DFT results

compound; case; method; remark; ΔEel for the reaction [eV]; ΔG_rxn (200 °C, each gas at 1 bar) [eV]; ΔG_rxn (300 °C, each gas at 1 bar) [eV]; ΔG_rxn (400 °C, each gas at 1 bar) [eV]
reaction CoCp(CO)2(g) + 2 SiH2Cl2(g) → CoSi2(s) + 5/2 C2H2(g) + 2 CO(g) + 4 HCl(g); -; rev-vdW-DF2; this method missed its lab check, putting depositions too far uphill; 8.40; 4.28; 3.51; 2.73
reaction Cu(acac)2(g) + chd(g) → Cu(s) + Hacac(g) + C6H6(g) + CH3C(CH2)OH(g) + CH2CO(g); Hacac: acetylacetone (enol), acac: acetylacetonate, chd: 1,3-cyclohexadiene; r2SCAN+rVV10//rev-vdW-DF2; this method missed its lab check, putting depositions too far uphill; 0.83; -0.88; -1.20; -1.51
reaction Rh(acac)(cod)(g) → Rh(s) + 11/2 C2H2(g) + 2 CO(g) + 4 H2(g); acac: acetylacetonate, cod: 1,5-cyclooctadiene; optB88-vdW//rev-vdW-DF2; this method missed its lab check, putting depositions too far uphill; 16.29; 6.98; 5.36; 3.72
the reaction Ni(acac)2(g) + SiH3Cl(g) → NiSi(s) + 2 Hacac(g) + HCl(g); Hacac: acetylacetone (enol), acac: acetylacetonate; rev-vdW-DF2; this method missed its lab check, putting depositions too far uphill; -1.01; -1.70; -1.85; -2.00
reaction TiI₄(g) + 10 SiH₂I₂(g) → TiSi₂(s) + 8 SiHI₃(g) + 6 H₂(g); -; RPBE//rev-vdW-DF2; this method missed its lab check, putting depositions too far uphill; 0.61; -0.57; -0.77; -1.00
reaction Ru(dmbd)(CO)3(g) + 12 H2O(g) → Ru(s) + 6 CO2(g) + 3 CO(g) + 17 H2(g); dmbd: 2,3-dimethylbutadiene; rev-vdW-DF2; this method missed its lab check, putting depositions too far uphill; 8.95; -1.31; -2.78; -4.29
reaction 5 Mo((CH3)3CN)2(N(CH3)2)2(g) + Si3H8(g) → Mo5Si3(s) + 10 CH3C(CH2)CH3(g) + 20 HCN(g) + 29 H2(g); -; r2SCAN+rVV10//rev-vdW-DF2; this method missed its lab check, putting depositions too far uphill; 44.71; 1.66; -5.74; -13.20
reaction 45/13 ZrAl3(s) + Al(CH3CH(CH2)CH3)3(g) → 37/13 Al4C3(s) + 45/13 ZrC(s) + 27/2 H2(g); -; r2SCAN+rVV10//rev-vdW-DF2; this method missed its lab check, putting depositions too far uphill; 0.85; -8.68; -10.02; -11.41
net deposition reaction WCl₅ (g) + 5⁄4 CH₃OH (g) -> W (s) + 5⁄4 CO (g) + 5 HCl (g); -; r2SCAN+rVV10//rev-vdW-DF2; this method missed its lab check, putting depositions too far uphill; 3.00; -0.03; -0.55; -1.07
the reaction Cu(dmap)2(g) + [AlI3]2(g) + 3 H2(g) → CuAl2(s) + Hdmap(g) + CH3N(CH3)CH2C(CH3)O(g) + 6 HI(g); Hdmap: 1-dimethylamino-2-propanol, dmap: 1-dimethylamino-2-propoxide; optB88-vdW//rev-vdW-DF2; this method missed its lab check, putting depositions too far uphill; 5.97; 3.19; 2.67; 2.16
reaction Pt(MeCp)(CH3)3(g) + 9 H2O(g) → Pt(s) + 9 CO(g) + 17 H2(g); -; r2SCAN+rVV10//rev-vdW-DF2; this method missed its lab check, putting depositions too far uphill; 16.84; 3.64; 1.62; -0.43
the reaction Co(Me-amd)2(g) + 21/10 (CH3)3CNH2(g) → Co(s) + 21/10 CH3C(CH2)NH2(g) + 14/5 CHCNH2(g) + 3/5 N2(g) + 9/2 CH4(g); Me-amd: N,N'-dimethylacetamidinate; rev-vdW-DF2; this method missed its lab check, putting depositions too far uphill; 5.99; 0.27; -0.79; -1.85